DFT results

With r²SCAN, we obtain for monoclinic Hf3Ti2Bi4 (C2/m) a partial DOS of Hf 5d states at EF per eV and Hf atom of 0.83, a partial DOS of Ti 3d states at EF per eV and Ti atom of 0.94, a partial DOS of Bi 6s states at EF per eV and Bi atom of 0.016 and a partial DOS of Bi 6p states at EF per eV and Bi atom of 0.15.
With r²SCAN, we obtain for Ni2TeSe (Cm) a partial DOS of Ni 3d states at EF per eV and Ni atom of 0.65, a partial DOS of Te 5s states at EF per eV and Te atom of 0.021, a partial DOS of Te 5p states at EF per eV and Te atom of 0.53 and a partial DOS of Se 4p states at EF per eV and Se atom of 0.45.
With r2SCAN+U, we obtain for cubic CaEuFeNbO6 (F-43m) a partial DOS of Ca 3d states at EF per eV and Ca atom of 0.001, a partial DOS of Eu 5d states at EF per eV and Eu atom of 0.002, a partial DOS of Eu 4f states at EF per eV and Eu atom of 1.31, a partial DOS of Fe 3d states at EF per eV and Fe atom of 0.041, a partial DOS of Nb 4d states at EF per eV and Nb atom of 0.019 and a partial DOS of O 2p states at EF per eV and O atom of 0.004.
Calculations on ZrTi2Te (Cmcm) with r²SCAN yield a partial DOS of Zr 4d states at EF per eV and Zr atom of 0.52, a partial DOS of Ti 3d states at EF per eV and Ti atom of 1.02, a partial DOS of Te 5s states at EF per eV and Te atom of 0.009 and a partial DOS of Te 5p states at EF per eV and Te atom of 0.028.
With r²SCAN, we obtain for beta1-NiZn a partial DOS of Ni 3d states at EF per eV and Ni atom of 0.56 and a partial DOS of Zn 3d states at EF per eV and Zn atom of 0.010.
With r²SCAN, we obtain for orthorhombic SrPdPtAl5 (Imm2) a partial DOS of Sr 4d states at EF per eV and Sr atom of 0.27, a partial DOS of Pd 4d states at EF per eV and Pd atom of 0.13, a partial DOS of Pt 5d states at EF per eV and Pt atom of 0.17 and a partial DOS of Al 3p states at EF per eV and Al atom of 0.26.
With r²SCAN, we obtain for Zr3Ti2Co3 (Cmcm) a partial DOS of Zr 4d states at EF per eV and Zr atom of 0.94, a partial DOS of Ti 3d states at EF per eV and Ti atom of 0.87 and a partial DOS of Co 3d states at EF per eV and Co atom of 0.51.
Calculations on tetragonal MgTaPd14 (P4/mmm) with r²SCAN yield a partial DOS of Ta 5d states at EF per eV and Ta atom of 0.42 and a partial DOS of Pd 4d states at EF per eV and Pd atom of 0.78.
With r²SCAN, we obtain for Ag6Au3In2 (C2/m) a partial DOS of Ag 4d states at EF per eV and Ag atom of 0.047, a partial DOS of Au 5d states at EF per eV and Au atom of 0.073, a partial DOS of In 5s states at EF per eV and In atom of 0.11 and a partial DOS of In 5p states at EF per eV and In atom of 0.50.
Calculations on rhombohedral DyGa3 (R-3m) with r²SCAN yield a partial DOS of Dy 5d states at EF per eV and Dy atom of 0.32, a partial DOS of Ga 4s states at EF per eV and Ga atom of 0.063 and a partial DOS of Ga 4p states at EF per eV and Ga atom of 0.17.
Calculations on monoclinic CuAu3Al (C2/m) with r²SCAN yield a partial DOS of Cu 3d states at EF per eV and Cu atom of 0.12, a partial DOS of Au 5d states at EF per eV and Au atom of 0.082 and a partial DOS of Al 3p states at EF per eV and Al atom of 0.43.
With r²SCAN, we obtain for tetragonal Hf2MnPt (P4/mmm) a partial DOS of Hf 5d states at EF per eV and Hf atom of 0.42, a partial DOS of Mn 3d states at EF per eV and Mn atom of 0.29 and a partial DOS of Pt 5d states at EF per eV and Pt atom of 0.28.
With r²SCAN, we obtain for tetragonal MgInSn2 (P4/mmm) a partial DOS of In 5s states at EF per eV and In atom of 0.13, a partial DOS of In 5p states at EF per eV and In atom of 0.19, a partial DOS of Sn 5s states at EF per eV and Sn atom of 0.072 and a partial DOS of Sn 5p states at EF per eV and Sn atom of 0.47.
With r²SCAN, we obtain for orthorhombic HfMoGa2 (Pnma) a partial DOS of Hf 5d states at EF per eV and Hf atom of 0.52, a partial DOS of Mo 4d states at EF per eV and Mo atom of 0.71, a partial DOS of Ga 4s states at EF per eV and Ga atom of 0.012 and a partial DOS of Ga 4p states at EF per eV and Ga atom of 0.13.
Calculations on tetragonal TiNi2Rh (P4/mmm) with r²SCAN yield a partial DOS of Ti 3d states at EF per eV and Ti atom of 0.17, a partial DOS of Ni 3d states at EF per eV and Ni atom of 0.55 and a partial DOS of Rh 4d states at EF per eV and Rh atom of 0.39.
Calculations on SrPtCd (Pnma) with r²SCAN yield a partial DOS of Sr 4d states at EF per eV and Sr atom of 0.34, a partial DOS of Pt 5d states at EF per eV and Pt atom of 0.13 and a partial DOS of Cd 4d states at EF per eV and Cd atom of 0.006.
With r²SCAN, we obtain for orthorhombic PdPtCuAl (Pmmm) a partial DOS of Pd 4d states at EF per eV and Pd atom of 0.088, a partial DOS of Pt 5d states at EF per eV and Pt atom of 0.11, a partial DOS of Cu 3d states at EF per eV and Cu atom of 0.067 and a partial DOS of Al 3p states at EF per eV and Al atom of 0.17.
With r²SCAN, we obtain for MgTi4Rh5 (P4/mmm) a partial DOS of Ti 3d states at EF per eV and Ti atom of 1.13 and a partial DOS of Rh 4d states at EF per eV and Rh atom of 0.61.
Calculations on SrAu2Zn (Pnma) with r²SCAN yield a partial DOS of Sr 4d states at EF per eV and Sr atom of 0.55, a partial DOS of Au 5d states at EF per eV and Au atom of 0.051 and a partial DOS of Zn 3d states at EF per eV and Zn atom of 0.007.
With r²SCAN, we obtain for orthorhombic Zr2Co2Sn (Cmmm) a partial DOS of Zr 4d states at EF per eV and Zr atom of 0.85, a partial DOS of Co 3d states at EF per eV and Co atom of 0.41, a partial DOS of Sn 5s states at EF per eV and Sn atom of 0.048 and a partial DOS of Sn 5p states at EF per eV and Sn atom of 0.27.
With r2SCAN+rVV10, we obtain for tetragonal MoSb (P4/nmm) a partial DOS of Mo 4d states at EF per eV and Mo atom of 0.72, a partial DOS of Sb 5s states at EF per eV and Sb atom of 0.030 and a partial DOS of Sb 5p states at EF per eV and Sb atom of 0.17.
Calculations on cubic V6PdAl (Pm-3) with r²SCAN yield a partial DOS of V 3d states at EF per eV and V atom of 1.14, a partial DOS of Pd 4d states at EF per eV and Pd atom of 0.30 and a partial DOS of Al 3p states at EF per eV and Al atom of 0.24.
Calculations on rhombohedral NiFe2(PO4)3 (R-3c) with r2SCAN+U yield a partial DOS of Ni 3d states at EF per eV and Ni atom of 0.13, a partial DOS of Fe 3d states at EF per eV and Fe atom of 0.28, a partial DOS of P 3p states at EF per eV and P atom of 0.006 and a partial DOS of O 2p states at EF per eV and O atom of 0.55.
With r²SCAN, we obtain for orthorhombic Ca3Y3Ge4 (Amm2) a partial DOS of Ca 3d states at EF per eV and Ca atom of 0.31, a partial DOS of Y 4d states at EF per eV and Y atom of 0.63, a partial DOS of Ge 4s states at EF per eV and Ge atom of 0.003 and a partial DOS of Ge 4p states at EF per eV and Ge atom of 0.22.
With r²SCAN, we obtain for tetragonal La2Au3Ga4Sn (P-4m2) a partial DOS of Sn 5p states at EF per eV and Sn atom of 0.18.
Calculations on tetragonal Ni7ZnSb2As2 (I4/mmm) with r²SCAN yield a partial DOS of Ni 3d states at EF per eV and Ni atom of 0.69, a partial DOS of Zn 3d states at EF per eV and Zn atom of 0.031, a partial DOS of Sb 5s states at EF per eV and Sb atom of 0.069, a partial DOS of Sb 5p states at EF per eV and Sb atom of 0.36, a partial DOS of As 4s states at EF per eV and As atom of 0.020 and a partial DOS of As 4p states at EF per eV and As atom of 0.38.
With r²SCAN, we obtain for cubic W3Co20B6 (Fm-3m) a partial DOS of W 5d states at EF per eV and W atom of 0.65, a partial DOS of Co 3d states at EF per eV and Co atom of 0.93 and a partial DOS of B 2p states at EF per eV and B atom of 0.14.
Calculations on monoclinic La4Pt2Ag5 (P2/m) with r²SCAN yield a partial DOS of La 5d states at EF per eV and La atom of 1.04, a partial DOS of La 4f states at EF per eV and La atom of 0.11, a partial DOS of Pt 5d states at EF per eV and Pt atom of 0.13 and a partial DOS of Ag 4d states at EF per eV and Ag atom of 0.041.
Calculations on tetragonal BaSrIn (I4mm) with r²SCAN yield a partial DOS of Ba 5d states at EF per eV and Ba atom of 0.57, a partial DOS of Sr 4d states at EF per eV and Sr atom of 0.38, a partial DOS of In 5s states at EF per eV and In atom of 0.043 and a partial DOS of In 5p states at EF per eV and In atom of 0.53.
With r2SCAN+U+rVV10, we obtain for Ag6NiCl12 (R-3) a partial DOS of Ag 4d states at EF per eV and Ag atom of 0.50, a partial DOS of Ni 3d states at EF per eV and Ni atom of 0.13 and a partial DOS of Cl 3p states at EF per eV and Cl atom of 0.44.
Calculations on rhombohedral Rb2Sc(IO3)6 (R-3) with r²SCAN yield a partial DOS of Sc 3d states at EF per eV and Sc atom of 0.024, a partial DOS of I 5p states at EF per eV and I atom of 0.10 and a partial DOS of O 2p states at EF per eV and O atom of 0.43.
With r²SCAN, we obtain for hexagonal CaAuIn (P-62m) a partial DOS of Ca 3d states at EF per eV and Ca atom of 0.49, a partial DOS of Au 5d states at EF per eV and Au atom of 0.069, a partial DOS of In 5s states at EF per eV and In atom of 0.035 and a partial DOS of In 5p states at EF per eV and In atom of 0.70.